DFT results

[DFT (r2SCAN)] Rh₃Zn₂Al in Cmmm: magnetic moment per atom = 0.00 μB per atom
[DFT (r2SCAN)] Ga₁₁Ti₂V₁₁O₄₈ in P1: magnetic moment per atom = 0.00 μB per atom
[DFT (r2SCAN)] AgScO₂ in Pna2₁: magnetic moment per atom = 0.00 μB per atom
[r2SCAN+rVV10] Na3Li2SrNbNiAs4 in P1: magnetic moment per atom = 0.00 μB per atom
[DFT (r2SCAN)] tricopper silicide (Cu₃Si) in P6₃/mmc: magnetic moment per atom = 0.00 μB per atom
[DFT (r2SCAN)] YPb₃ in Pm-3m: magnetic moment per atom = 0.00 μB per atom
[r2SCAN+U] FeGeO3(OH) in Pm: magnetic moment per atom = 0.00 μB per atom
[HSEsol] tin telluride (SnTe) in P6₃mc: magnetic moment per atom = 0.00 μB per atom